DFT results

Formula, Symmetry, System, Functional, Distance between the Al-N neighbours that the load stretches most (at 0% tensile strain) [Å], Distance between the Al-N neighbours that the load stretches most (at 1% tensile strain) [Å], Distance between the Al-N neighbours that the load stretches most (at 2.5% tensile strain) [Å], Distance between the Al-N neighbours that the load stretches most (at 5% tensile strain) [Å], Distance between the Al-N neighbours that the load stretches most (at 7.5% tensile strain) [Å], Distance between the Al-N neighbours that the load stretches most (at 10% tensile strain) [Å]
hexagonal AlN, P63mc, "wurtzite phase, tensile loading in the [2-1-10] direction under 8 GPa constant confining pressure, remaining stresses relaxed, stress and strain measured from the hydrostatically compressed state", DFT-r2SCAN, 1.865, 1.870, 1.877, 1.890, 1.903, 1.917